First-principles data

zincblende AlN with 8.33% Sc cation substitution (cell and ions relaxed to zero stress, single Al44Sc4N48 SQS cell) was studied in HSE06 on r2SCAN+rVV10 geometries (remark: not checked against measurements), where its energy above the wurtzite phase equals 64.8 meV per formula unit.

Within HSE06 on r2SCAN+rVV10 geometries, zinc blende AlN co-doped with 12.5% Ca and 12.5% Hf on the cation sites (cell and ions relaxed to zero stress, single Al36Ca6Hf6N48 SQS cell) (remark: not checked against measurements) is found to have an energy above the wurtzite phase of 79.4 meV per formula unit.

Within r2SCAN, AlN:Y (41.7 cat%), layered hexagonal structure with the layers fixed flat (cell and ions relaxed to zero stress, single Al28Y20N48 SQS cell) (remark: not checked against measurements) is found to have an energy above the wurtzite phase of 162.6 meV per formula unit.

Within r2SCAN+rVV10, layered hexagonal (held flat) GaN with Zn on 16.7% of the cation sites and Ti on 16.7% of the cation sites (stress-free, one quasi-random Ga32Zn8Ti8N48 cell) (remark: not checked against measurements) is found to have an energy above the wurtzite phase of 305.1 meV per formula unit.

zinc blende GaN co-doped with 8.33% Li and 8.33% Nb on the cation sites (cell and ions relaxed to zero stress, single Ga40Li4Nb4N48 SQS cell) was studied in HSE06 on r2SCAN+rVV10 geometries (remark: not checked against measurements), where its energy above the wurtzite phase equals -15.7 meV per formula unit.

B-doped AlN in the planar-constrained layered hexagonal phase (25% overall cation substitution, dopants only in every other (0001) plane) (Al36B12N48 supercell, zero stress) was studied in PBEsol (remark: not checked against measurements), where its energy above the wurtzite phase equals 296.7 meV per formula unit.

rock salt GaN with Er on 4.17% of the cation sites (stress-free, one quasi-random Ga46Er2N48 cell) was studied in HSE06 on r2SCAN+rVV10 geometries (remark: the same calculation in r2SCAN+rVV10 missed its lab check), where its energy above the wurtzite phase equals 886.5 meV per formula unit.

Within r2SCAN+rVV10, layered hexagonal (held flat) AlN with Sc on 50% of the cation sites (stress-free, one quasi-random Al24Sc24N48 cell) (remark: not checked against measurements) is found to have an energy above the wurtzite phase of 12.8 meV per formula unit.

rock salt GaN with Sc on 58.3% of the cation sites (stress-free, one quasi-random Sc28Ga20N48 cell) was studied in r2SCAN (remark: the same calculation in r2SCAN+rVV10 missed its lab check), where its energy above the wurtzite phase equals 83.0 meV per formula unit.

Within HSE06 on r2SCAN+rVV10 geometries, Lu-substituted Al0.75Sc0.25N in the rocksalt structure (Lu cation-site fraction 12.5%) (cell and ions relaxed to zero stress, single Al30Sc12Lu6N48 SQS cell) (remark: the same calculation in r2SCAN+rVV10 missed its lab check) is found to have an energy above the wurtzite phase of 161.7 meV per formula unit.

Ti-doped rocksalt Al0.75Sc0.25N with Ti on 12.5% of cation sites and charge-compensating cation vacancies on 4.17% (cell and ions relaxed to zero stress, single Al28Sc12Ti6N48 SQS cell) was studied in PBEsol (remark: the same calculation in r2SCAN+rVV10 missed its lab check), where its energy above the wurtzite phase equals -31.5 meV per formula unit.

zincblende AlN with 33.3% In cation substitution (cell and ions relaxed to zero stress, single Al32In16N48 SQS cell) was studied in PBEsol (remark: not checked against measurements), where its energy above the wurtzite phase equals 15.4 meV per formula unit.

Within LDA, Be/O co-doped Al0.67Sc0.33N (2.08% Be on metal sites, 2.08% O on anion sites) constrained to the flat-layered hexagonal geometry (cell and ions relaxed to zero stress, single Al31Sc16BeN47O SQS cell) (remark: not checked against measurements) is found to have an energy above the wurtzite phase of 38.5 meV per formula unit.

Within LDA, AlN:La (layered hexagonal, planarity enforced, 16.7% of cation sites, adjacent (0001) planes filled sequentially) (Al40La8N48 supercell, zero stress) (remark: not checked against measurements) is found to have an energy above the wurtzite phase of 344.4 meV per formula unit.

Within PBEsol, GaN with dual cation substitution by Ca (16.7%) and Ta (8.33%) in the layered-hexagonal (h-BN-type) phase, layers held planar (cell and ions relaxed to zero stress, single Ga36Ca8Ta4N48 SQS cell) (remark: not checked against measurements) is found to have an energy above the wurtzite phase of 295.4 meV per formula unit.

Within PBEsol, AlN:Lu (41.7 cat%), layered hexagonal structure with the layers fixed flat (cell and ions relaxed to zero stress, single Al28Lu20N48 SQS cell) (remark: not checked against measurements) is found to have an energy above the wurtzite phase of 97.3 meV per formula unit.

GaN:Y (50 cat%), layered hexagonal structure with the layers fixed flat (cell and ions relaxed to zero stress, single Ga24Y24N48 SQS cell) was studied in HSE06 on r2SCAN+rVV10 geometries (remark: not checked against measurements), where its energy above the wurtzite phase equals 147.3 meV per formula unit.

Within r2SCAN, zinc blende GaN with Zn on 12.5% of the cation sites and Si on 12.5% of the cation sites (stress-free, one quasi-random Ga36Zn6Si6N48 cell) (remark: not checked against measurements) is found to have an energy above the wurtzite phase of -27.3 meV per formula unit.

cubic rocksalt (B1) AlN with magnesium and tantalum substituting 16.7% and 8.33% of the cations, respectively (cell and ions relaxed to zero stress, single Al36Mg8Ta4N48 SQS cell) was studied in HSE06 on r2SCAN+rVV10 geometries (remark: the same calculation in r2SCAN+rVV10 missed its lab check), where its energy above the wurtzite phase equals 183.4 meV per formula unit.

the zinc-blende phase of GaN in which beryllium substitution for 18.8% of the cations is compensated by vacancies on 6.25% of the nitrogen sublattice (cell and ions relaxed to zero stress, single Ga39Be9N45 SQS cell) was studied in PBEsol (remark: not checked against measurements), where its energy above the wurtzite phase equals 41.7 meV per formula unit.

Within HSE06 on r2SCAN+rVV10 geometries, layered hexagonal (held flat) AlN with Sb on 16.7% of the cation sites (stress-free, one quasi-random Al40Sb8N48 cell) (remark: not checked against measurements) is found to have an energy above the wurtzite phase of 270.9 meV per formula unit.

rock salt AlN with Lu on 25% of the cation sites (stress-free, one quasi-random Al36Lu12N48 cell) was studied in r2SCAN+rVV10 (remark: this method missed its lab check), where its energy above the wurtzite phase equals 293.9 meV per formula unit.

Within HSE06 on r2SCAN+rVV10 geometries, Si-doped rocksalt Al0.75Sc0.25N with Si on 18.8% of cation sites and charge-compensating cation vacancies on 6.25% (cell and ions relaxed to zero stress, single Al24Sc12Si9N48 SQS cell) (remark: the same calculation in r2SCAN+rVV10 missed its lab check) is found to have an energy above the wurtzite phase of 219.2 meV per formula unit.

Within HSE06 on r2SCAN+rVV10 geometries, zincblende Al0.67Sc0.33N with 16.7% La cation substitution (cell and ions relaxed to zero stress, single Al24Sc16La8N48 SQS cell) (remark: not checked against measurements) is found to have an energy above the wurtzite phase of 127.1 meV per formula unit.

AlN with dual cation substitution by Sr (4.17%) and Sn (4.17%) in the layered-hexagonal (h-BN-type) phase, layers held planar (cell and ions relaxed to zero stress, single Al44Sr2Sn2N48 SQS cell) was studied in HSE06 on r2SCAN+rVV10 geometries (remark: not checked against measurements), where its energy above the wurtzite phase equals 265.6 meV per formula unit.

Al-substituted Ga0.75Sc0.25N in the rocksalt structure (Al cation-site fraction 33.3%) (cell and ions relaxed to zero stress, single Ga20Al16Sc12N48 SQS cell) was studied in LDA (remark: the same calculation in r2SCAN+rVV10 missed its lab check), where its energy above the wurtzite phase equals 286.4 meV per formula unit.

zincblende Al0.83Sc0.17N with 4.17% Gd cation substitution (cell and ions relaxed to zero stress, single Al38Sc8Gd2N48 SQS cell) was studied in HSE06 on r2SCAN+rVV10 geometries (remark: not checked against measurements), where its energy above the wurtzite phase equals 85.4 meV per formula unit.

Within PBEsol, rock salt Al0.83Sc0.17N with compensating vacancies on 4.17% of the cation sites and compensating vacancies on 4.17% of the N sites (stress-free, one quasi-random Al38Sc8N46 cell) (remark: the same calculation in r2SCAN+rVV10 missed its lab check) is found to have an energy above the wurtzite phase of 37.4 meV per formula unit.

rock salt AlN with Zn on 2.08% of the cation sites and O on 2.08% of the anion sites (stress-free, one quasi-random Al47ZnN47O cell) was studied in LDA (remark: the same calculation in r2SCAN+rVV10 missed its lab check), where its energy above the wurtzite phase equals 205.6 meV per formula unit.

zincblende GaN with 12.5% Sc cation substitution (cell and ions relaxed to zero stress, single Ga42Sc6N48 SQS cell) was studied in r2SCAN+rVV10 (remark: not checked against measurements), where its energy above the wurtzite phase equals 28.8 meV per formula unit.

zinc blende GaN with Mg on 25% of the cation sites and Hf on 25% of the cation sites (stress-free, one quasi-random Ga24Mg12Hf12N48 cell) was studied in PBEsol (remark: not checked against measurements), where its energy above the wurtzite phase equals 52.1 meV per formula unit.

Within LDA, Al0.75Sc0.25N, layered hexagonal, buckling suppressed by constraint, Ge dopant on 12.5% and compensating V_cation on 4.17% of cation sites (cell and ions relaxed to zero stress, single Al28Sc12Ge6N48 SQS cell) (remark: not checked against measurements) is found to have an energy above the wurtzite phase of 110.6 meV per formula unit.